Computed values

Task: estimate the PBEsol at r2SCAN's lattice result for a N_{O}-Si_{Y} pair in cubic yttrium(III) oxide (Ia-3) (charge +2, C1 symmetry, local vibrational mode: the highest of 5, shared by the defect's Si and N) (remark: its lab check passed, but had no case like this).
Answer: harmonic wavenumber 853 cm-1

Q: What does transition-state theory on HSE06-D3(BJ)//r2SCAN+rVV10 give for the reaction O-Ni(C5H5)* + HCOOH → O-Ni(O2CH)* + CpH (co-reactant's ligand exchange; following O-H* + NiCp2 → O-Ni(C5H5)* + CpH; the grafted Ni is bonded to one O of the surface) on α-cristobalite SiO2(101) with 4.9 single Si-OH groups per nm² (1.63 nm² surface cell) (remark: r2SCAN+rVV10 missed its lab check on barriers; a barrierless path may exist; a higher saddle may lie on the way; a spin crossing wasn't calculated; the products lie above the transition state)?
A: The log10 of the rate of crossing the barrier in s⁻¹ (from the gas at 1 Torr, per free site, 100 °C) is -5.3, the log10 of the rate of crossing the barrier in s⁻¹ (from the gas at 1 Torr, per free site, 200 °C) is -4.2, the log10 of the rate of crossing the barrier in s⁻¹ (from the gas at 1 Torr, per free site, 300 °C) is -3.5, the log10 of the rate of crossing the barrier in s⁻¹ (from the gas at 1 Torr, per free site, 400 °C) is -2.9, the log10 of the rate constant of crossing the barrier in s⁻¹ (from the adsorbed state, 100 °C) is -3.6 and the log10 of the rate constant of crossing the barrier in s⁻¹ (from the adsorbed state, 200 °C) is -0.3.

Task: estimate the optB88-vdW//rev-vdW-DF2 result for CH2CN(a) → CHCN(a) + H(a) on the Al-terminated (100) face of NiAl (remark: the same calculation in rev-vdW-DF2 missed its lab check).
Answer: activation barrier from the adsorbed reactant 1.65 eV

Task: estimate the r²SCAN result for an O atom (bonded to 3 In and 1 Zn at 1.98 to 2.30 Å) in non-crystalline In–Ga–Zn oxide with [In]:[Ga]:[Zn] = 5:1:6 (sample 6, generated by quenching, no defect introduced) (remark: such values missed their lab check; a learned potential made the glass; the sign means little, as η is near 1).
Answer: quadrupole coupling C_Q of ¹⁷O 1.48 MHz and field-gradient asymmetry η 1